DFT results

Zn at the Σ3 (112)[1-10] symmetric tilt grain boundary (coherent twin) in bcc Mo, substituting for Mo, 8.22 solute atoms per nm² | DFT (r2SCAN) | closest Zn-Mo approach 2.65 Å | smallest distance between two Zn atoms 2.73 Å | Zn solute Bader net charge -0.13 e | change in grain boundary normal expansion with respect to the clean boundary -0.09 Å